First-principles data

Ag2CdPbS2Se2 (Fmm2) was studied in r²SCAN, where its formation energy equals -0.34 eV per atom.

Within r²SCAN, Y2AgPt5P2 (I4mm) is found to have a density of states within about 0.4 eV of the Fermi level of 0.445 states/eV per atom, a highest zone-centre vibration of the computed cell of 423.2 cm⁻¹ and an energy of mixing from YPt3P and YAg3P in the P4mm structure of 64.01 meV/atom.